Simulation summary

tetragonal NbNaCs2OF5 [#107], +0.5% [110] uniaxial strain by PBEsol => volume per atom 16.9 Å3/atom
orthorhombic Ru3TaTi2 [#65] by PET-MAD-S 1.6 (machine-learned potential) => volume per atom 15.0 Å3/atom
tetragonal MnCrV4 [#123], (100)-plane biaxial strain: +2.4% by r²SCAN => mean density of states in a window of roughly ±0.2 eV centred on EF 0.822 states/eV per atom, mean in-plane stress σ∥ (positive = tensile) 9.998 GPa
orthorhombic Co5Hf [#65] by r²SCAN+rVV10 (remark: doubtful: it includes the strain energy of another functional's geometry) => ΔHf -0.08 eV per atom